First-principles data

MnCu4S5 [I-4] was studied in hybrid DFT (HSE06), where its average DOS within approximately ±0.2 eV of the Fermi level equals 0.276 states/eV per atom, its spin polarization near the Fermi level equals 96.14 % and its largest on-site spin moment equals 3.151 μ_B.

Within r2SCAN+SOC, the (110) surface of Y3PdAg2 [P4/mmm] (5.0 Å film) is found to have an average DOS within approximately ±0.2 eV of the Fermi level of 0.900 states/eV per atom.

Within hybrid DFT (HSE06), the (111) facet of Ni8N [Fm-3m] (8.2 Å film) (remark: doubtful: the cells may be in different spin or electronic states, so their differences needn't come from the stated change) is found to have an average DOS within approximately ±0.2 eV of the Fermi level of 0.184 states/eV per atom and a spin polarization near the Fermi level of -0.78 %.

Within hybrid DFT (HSE06), a (10-10) slab of dihafnium silicide (about 12 Å thick) is found to have an average DOS within approximately ±0.2 eV of the Fermi level of 0.466 states/eV per atom.

Within DFT-PBEsol, Hf2Nb2Zn [I4/mmm] is found to have an average DOS within approximately ±0.2 eV of the Fermi level of 0.986 states/eV per atom.

The (110) facet of PdCuZnAl [P4mm] (8.6 Å film) was studied in DFT (LDA), where its average DOS within approximately ±0.2 eV of the Fermi level equals 0.323 states/eV per atom.

The (001) facet of AuAgSn2 [P21/m] (21.1 Å film) was studied in DFT (r2SCAN) (remark: doubtful), where its average DOS within approximately ±0.2 eV of the Fermi level equals 0.362 states/eV per atom.

Within DFT (r2SCAN), a (11-20) slab of CaNiSi2 (about 8 Å thick (on the ordered crystal's own axes), with La for the outermost Ca) is found to have an average DOS within approximately ±0.2 eV of the Fermi level of 0.393 states/eV per atom.

The (10-10) facet of Hf4CN3 [P-3m1] (8.2 Å film) was studied in hybrid DFT (HSE06), where its average DOS within approximately ±0.2 eV of the Fermi level equals 0.274 states/eV per atom.

MoRh3Zn2 [P4/mmm] was studied in r2SCAN+SOC, where its average DOS within approximately ±0.2 eV of the Fermi level equals 0.590 states/eV per atom.

Within DFT (LDA), the (100) facet of MoNi2Si2 [P4/mbm] (16.8 Å film) is found to have an average DOS within approximately ±0.2 eV of the Fermi level of 0.427 states/eV per atom.

Ti3VC2N2 [C2/m] was studied in DFT (r2SCAN), where its average DOS within approximately ±0.2 eV of the Fermi level equals 0.462 states/eV per atom.

Within DFT-PBEsol, the (0001) facet of MoPd2 [R-3m] (20.2 Å film) is found to have an average DOS within approximately ±0.2 eV of the Fermi level of 1.081 states/eV per atom.

A (110) film of La3AuZn2 (about 8 Å thick) was studied in mBEEF, where its average DOS within approximately ±0.2 eV of the Fermi level equals 1.003 states/eV per atom.

Within MGGAC, the (110) surface of V3Mo [Fm-3m] (8.5 Å film) is found to have an average DOS within approximately ±0.2 eV of the Fermi level of 1.132 states/eV per atom.

The (110) facet of CaSc4Ga5 [P4/mmm] (9.5 Å film) was studied in DFT (r2SCAN), where its average DOS within approximately ±0.2 eV of the Fermi level equals 0.552 states/eV per atom.